Q: What does r²SCAN give for Cu at the (11-22)[1-100] symmetric tilt grain boundary in hcp Ru (substituting for Ru 1.2 Å from the boundary plane, one solute atom per 0.95 nm²) (remark: this method missed its lab check)?
A: The energy of the segregated solute minus that of the solute on a substitutional site in bulk Ru is -0.25 eV.